DFT results

monoclinic LaMg11Ag(0 0 1) (space group C2/m, #12), terminated by a half layer of MgAg, with 2 Mg beneath | r2SCAN meta-GGA | direction-averaged surface stress (tensile positive) 0.4 N/m
Cs2CrCl4 (space group I4/mmm) | r2SCAN+rVV10 | saturation magnetisation μ_0M_s 0.22 T | DOS spin polarization at EF 100 %
monoclinic C4H4BrN2NaO3 (space group C2/c, #15), F on the O site (F_O), Wyckoff site 8f, x = 0.15, y = 0.36, z = 0.86, chemical potentials fixed by the decomposition phases | r2SCAN+rVV10 with HSE06 band edges | E_f(q = +1, EF = E_VBM) 0.64 eV | E_f(q = 0, EF = E_VBM) 2.48 eV | E_f(q = -1, EF = E_VBM) 4.50 eV
K2(H6TeO6)(SeO4) (space group C2/c), (10-1) surface, ending in K over H, from the bulk band edges | HSE06 hybrid DFT | ionization energy 7.36 eV